First-principles data

MnP-type FeP in Pnma
functional: r2SCAN meta-GGA
elastic constant C44: 165 GPa
elastic constant C55: 156 GPa
elastic constant C66: 153 GPa

Zr2W4Al3C3 in C2/c
functional: r2SCAN meta-GGA
elastic constant C46: 2.7 GPa

YW3B4 in Pmm2
functional: r2SCAN meta-GGA
elastic constant C11: 511 GPa
elastic constant C12: 122 GPa
elastic constant C13: 149 GPa
elastic constant C22: 473 GPa
elastic constant C23: 165 GPa
elastic constant C33: 283 GPa

CrTeSe4 in C2/m
functional: r²SCAN+rVV10
elastic constant C11: 41.5 GPa
elastic constant C12: 14.2 GPa
elastic constant C13: 32.1 GPa
elastic constant C22: 112 GPa
elastic constant C23: 29.4 GPa
elastic constant C33: 87.1 GPa

BaAu2SiSe3S in P1
functional: r²SCAN+rVV10
elastic constant C24: 2.7 GPa
elastic constant C25: 0.3 GPa
elastic constant C26: -0.1 GPa
elastic constant C34: 3.3 GPa
elastic constant C35: 0.5 GPa
elastic constant C36: -1.4 GPa

BaPd3Al5 in Cmcm
functional: r2SCAN meta-GGA
elastic constant C11: 146 GPa
elastic constant C12: 60.3 GPa
elastic constant C13: 68.8 GPa
elastic constant C22: 185 GPa
elastic constant C23: 54.5 GPa
elastic constant C33: 134 GPa

CoPt3Ge4 in Pm
functional: r2SCAN meta-GGA
elastic constant C11: 256 GPa
elastic constant C12: 128 GPa
elastic constant C13: 111 GPa
elastic constant C22: 226 GPa
elastic constant C23: 105 GPa
elastic constant C33: 213 GPa

La3Ni4Si4 in Immm
functional: r2SCAN meta-GGA
elastic constant C44: 50.5 GPa
elastic constant C55: 30.0 GPa
elastic constant C66: 39.0 GPa

Sr3V2S8 in R-3m
functional: r2SCAN meta-GGA
elastic constant C11: 57.2 GPa
elastic constant C12: 33.3 GPa
elastic constant C13: 33.0 GPa
elastic constant C33: 103 GPa
elastic constant C44: 8.7 GPa
elastic constant C14: 3.1 GPa

Sc4Ni3Zn in P4/mmm
functional: r2SCAN meta-GGA
elastic constant C11: 166 GPa
elastic constant C12: 73.6 GPa
elastic constant C13: 81.2 GPa
elastic constant C33: 155 GPa
elastic constant C44: 50.4 GPa
elastic constant C66: 40.7 GPa

La6As3P2S in C2/m
functional: r²SCAN+rVV10
elastic constant C11: 170 GPa
elastic constant C12: 28.9 GPa
elastic constant C13: 32.4 GPa
elastic constant C22: 135 GPa
elastic constant C23: 66.4 GPa
elastic constant C33: 130 GPa

ordered Mg0.5Cd0.5S in C2/m
functional: r2SCAN meta-GGA
elastic constant C46: 1.0 GPa

In2(HPO3)3 in P6_3/m
functional: r2SCAN meta-GGA
elastic constant C11: 24.9 GPa
elastic constant C12: 10.3 GPa
elastic constant C13: 11.9 GPa
elastic constant C33: 92.9 GPa
elastic constant C44: 18.6 GPa

MnScCr2Se6 in R3
functional: r2SCAN meta-GGA
elastic constant C11: 111 GPa
elastic constant C12: 50.4 GPa
elastic constant C13: 56.8 GPa
elastic constant C33: 111 GPa
elastic constant C44: 33.6 GPa
elastic constant C14: -6.1 GPa

La2RhIrP2O2 in P-4m2
functional: r2SCAN meta-GGA
elastic constant C11: 201 GPa
elastic constant C12: 57.1 GPa
elastic constant C13: 79.1 GPa
elastic constant C33: 141 GPa
elastic constant C44: 45.5 GPa
elastic constant C66: 49.9 GPa

GdAg2Si2 in I4/mmm
functional: r2SCAN meta-GGA
elastic constant C11: 170 GPa
elastic constant C12: 61.9 GPa
elastic constant C13: 74.0 GPa
elastic constant C33: 178 GPa
elastic constant C44: 72.0 GPa
elastic constant C66: 53.9 GPa

CuAsO4 in C2/m
functional: r²SCAN+rVV10
elastic constant C46: -1.6 GPa

Sr2AgIn in P2_1/m
functional: r2SCAN meta-GGA
elastic constant C11: 42.2 GPa
elastic constant C12: 28.7 GPa
elastic constant C13: 13.9 GPa
elastic constant C22: 38.2 GPa
elastic constant C23: 28.1 GPa
elastic constant C33: 33.9 GPa

CaMn6Ge6 in P6/mmm
functional: r2SCAN meta-GGA
elastic constant C11: 243 GPa
elastic constant C12: 54.3 GPa
elastic constant C13: 58.7 GPa
elastic constant C33: 281 GPa
elastic constant C44: 78.1 GPa

Sr3BiMn2Ti2O12 in C2/m
functional: r²SCAN+U
elastic constant C11: 311 GPa
elastic constant C12: 107 GPa
elastic constant C13: 107 GPa
elastic constant C22: 346 GPa
elastic constant C23: 109 GPa
elastic constant C33: 339 GPa

NpB2O6 in C2
functional: r²SCAN+rVV10
elastic constant C11: 42.7 GPa
elastic constant C12: 16.9 GPa
elastic constant C13: 51.7 GPa
elastic constant C22: 274 GPa
elastic constant C23: 52.9 GPa
elastic constant C33: 135 GPa

Cs3ReO5 in Cmcm
functional: r2SCAN meta-GGA
elastic constant C44: 11.8 GPa
elastic constant C55: 18.0 GPa
elastic constant C66: 15.4 GPa

Cs3Ga2F9 in P6_3/mmc
functional: r2SCAN meta-GGA
elastic constant C11: 46.2 GPa
elastic constant C12: 23.9 GPa
elastic constant C13: 14.1 GPa
elastic constant C33: 35.0 GPa
elastic constant C44: 12.3 GPa

Mg4Ga2N in I41/amd
functional: r2SCAN meta-GGA
elastic constant C11: 157 GPa
elastic constant C12: 33.6 GPa
elastic constant C13: 40.5 GPa
elastic constant C33: 125 GPa
elastic constant C44: 70.5 GPa
elastic constant C66: 65.1 GPa

LaAuO3 in Pbcm
functional: r2SCAN meta-GGA
elastic constant C11: 149 GPa
elastic constant C12: 75.1 GPa
elastic constant C13: 84.4 GPa
elastic constant C22: 161 GPa
elastic constant C23: 89.3 GPa
elastic constant C33: 280 GPa

C16H10BrNO2 in P-1
functional: r²SCAN+rVV10
elastic constant C45: -0.1 GPa
elastic constant C46: -0.4 GPa
elastic constant C56: -1.9 GPa

La2SiO5 in C2/c
functional: r2SCAN meta-GGA
elastic constant C11: 119 GPa
elastic constant C12: 34.0 GPa
elastic constant C13: 62.7 GPa
elastic constant C22: 123 GPa
elastic constant C23: 28.6 GPa
elastic constant C33: 185 GPa

BaAuSn2 in Cmcm
functional: r2SCAN meta-GGA
elastic constant C11: 65.0 GPa
elastic constant C12: 37.3 GPa
elastic constant C13: 34.9 GPa
elastic constant C22: 90.2 GPa
elastic constant C23: 49.4 GPa
elastic constant C33: 84.3 GPa

Mn2HfSnO6 in R3
functional: r²SCAN+U
elastic constant C15: -2.7 GPa

LaAs3 in C2/m
functional: r2SCAN meta-GGA
elastic constant C11: 118 GPa
elastic constant C12: 53.3 GPa
elastic constant C13: 38.8 GPa
elastic constant C22: 115 GPa
elastic constant C23: 50.8 GPa
elastic constant C33: 104 GPa

Ba3Cu4Si2 in C2/m
functional: r2SCAN meta-GGA
elastic constant C46: 2.7 GPa

Ca5In2 in R-3m
functional: r2SCAN meta-GGA
elastic constant C11: 55.0 GPa
elastic constant C12: 24.3 GPa
elastic constant C13: 10.4 GPa
elastic constant C33: 60.6 GPa
elastic constant C44: 21.8 GPa
elastic constant C14: -0.9 GPa